When oxygen interstitial near the heterointerface of an amorphous HfO$_2$ film on amorphous InGaZnO$_4$ (depth 1.6 Å in a-InGaZnO$_4$ from interface 1, coordination: 1 In + 1 O + 1 Zn (q = 0), 1 Hf + 1 In + 1 Zn (q = -2)) is calculated with hybrid DFT (HSE06) (remark: one site in one model; a metastable level; the glass itself may hold the carrier; this method missed its lab check; includes rebonding), the mass-weighted displacement ΔQ between the charge states (0/-1) is 10.1 amu^½ Å.
When H$_3$O⁺-mediated Sc–O bond hydrolysis in ScF$_2$(H$_2$O)–OSc(OH)$_2$(H$_2$O) (Sc$_2$O$_3$ cluster model) in aqueous solution (3 extra explicit H2O, [etchant] = 1 M, hydrolysis pathway) is calculated with ωB97M-V/SMD//B3LYP-D4 (remark: this method missed its lab check; the change with temperature is unreliable; the metal has fewer neighbors than in many solids, so may react far more easily than its film; the metal may hold too few waters; ωB97M-V's barriers on metals are below measured ones; forms with a further bridge, which can be much lower, were left out), the Gibbs energy barrier at 80 °C (largest rise from the reactants or any minimum reached first) is 51.1 kJ/mol, the log10 of the Eyring rate per bond in s⁻¹ (80 °C, 1 mol/L of etchant) is 5.3, the Gibbs energy barrier at 160 °C (largest rise from the reactants or any minimum reached first) is 52.3 kJ/mol and the log10 of the Eyring rate per bond in s⁻¹ (160 °C, 1 mol/L of etchant) is 6.6.
We ran rev-vdW-DF2 on Rh(CH$_2$CHCH$_2$)(CO)$_2$* → Rh(CH$_2$CHCH)(CO)$_2$* + H* on Rh(211) already carrying 7.5 × 10¹⁴ O adatoms/cm² (slab cell with a surface area of 1.07 nm²) (remark: this method missed its lab check on clean surfaces' barriers; the layer rearranges into a higher form than its reference, and a lower one may exist; it binds differently on the clean surface) and found that its energy of the transition state less that on the clean surface, both relative to the gas is 2.05 eV.
When Ti(0001) with one Ti atom 4.5 Å below the surface replaced by Rh is calculated with r2SCAN+rVV10 on rescaled rev-vdW-DF2 geometries (remark: the same calculation in rev-vdW-DF2 missed its lab check on pure metals; magnetic, but relaxed without spin), the substitution energy (Rh taken from solid Rh, Ti returned to solid Ti) is -1.05 eV.
When the adsorbed product of the step O2 → O* + O* (O2 dissociates at its O-O bond) on bare Ir(111) surface (adsorbate coverage of 0.98 per nm²) is calculated with r2SCAN on r2SCAN+rVV10 geometries (remark: the product may have lower forms), the work function with the adsorbate is 5.72 eV.
When the Li$_\text{Ga}$-Al$_\text{Ga}$ associate in wurtzite gallium nitride (M$_{tot}$ = 1 μ_B at q = -1, M$_{tot}$ = 0 μ_B at q = -2) is calculated with hybrid DFT (HSE06) (remark: the carrier changes its orbital on the way; such barriers missed their lab check, and real ones can be far lower), the classical capture barrier from the configuration-coordinate curves (electron capture at charge -1) is 0.47 eV, the Marcus capture barrier (electron capture at charge -1) is 0.66 eV and the Marcus capture barrier (hole capture at charge -2) is 0.08 eV.
We ran DFT (r2SCAN) on V_O–N complex near the a-Al$_2$O$_3$/a-InGaZnO$_4$ interface (1.5 Å deep in a-InGaZnO$_4$, measured from interface 1) (remark: one site in one model; a metastable level in HSE06; the glass itself may hold the carrier; the defect moves or rebonds away from this site; a nearby site is lower; a lower state of another sort isn't counted; includes a wider rearrangement of the stack; the same calculation in HSE06 missed its lab check) and found that its transition level above valence band of amorphous InGaZnO4 (+4/+3) is 1.49 eV.
We ran r2SCAN+rVV10 on perovskite-type BaZrO$_3$ in which niobium replaces 1 of the zirconium atoms and nitrogen replaces 1 of the oxygen atoms in 8 formula units (lowest-energy config. found, stress σ = 0, s.g. P4) (remark: not checked against measurements) and found that its share of O in the valence band edge is 0.45, its share of N in the valence band edge is 0.39, its share of Nb in the valence band edge is 0.12, its share of Nb in the conduction band edge is 0.46, its share of Zr in the conduction band edge is 0.44 and its share of O in the conduction band edge is 0.06.
When Be$_\text{Al}$ in wurtzite aluminum nitride (space group P6$_3$mc) (M$_{tot}$ = 1 μ_B at q = 0, M$_{tot}$ = 0 μ_B at q = -1) is calculated with DFT (r2SCAN) (remark: such energies were too low in their lab check), the vertical emission energy if radiative (electron capture at charge 0) is 3.21 eV and the vertical photoionization energy (hole release from charge 0) is 1.70 eV.
When Ge–Si bond oxidation by aqueous H$_2$O$_2$/HF in the GeH$_2$(OH)-SiH$_3$ cluster model of SiGe (3 extra explicit H2O, preassociated etchant at 1 mol/L, multistep oxidation) is calculated with LC-ωPBE-D3(BJ)/SMD//B3LYP-D4 (remark: this method missed its lab check; the change with temperature is unreliable; ωB97M-V's barriers for Ge and SiGe are far above those from measured etch rates), the log10 of the Eyring rate per bond in s⁻¹ (80 °C, 1 mol/L of preassociated etchant) is -6.0.
When Pt at an Ni site in a-Ni$_{60}$Nb$_{40}$ (site average) is calculated with RPBE on r2SCAN geometries (remark: not checked against measurements; a learned potential made the glass; only 2 sites gave a value), the substitution energy (against bulk Pt and bulk Ni) is -0.52 eV.
When a gain peak (mostly the antisymmetric deformation of CH3 bonded to Si) in the infrared difference spectrum (after less before, reacting groups only, field normal to the surface, 20 cm-1 line width) of the step Si-H* + SiMe3(NMe2) → Si-SiMe3* + HNMe2 on dimerized 2×1 (100) surface of Si$_{0.5}$Ge$_{0.5}$ with one hydrogen atom chemisorbed on each dimer atom (1.2 nm² per periodic cell) is calculated with r2SCAN+rVV10 (remark: not checked against measurements; one random arrangement of the alloy; the product may have lower forms), the infrared intensity gained (per cell, as that of one line of the same height) is 5.1 km/mol.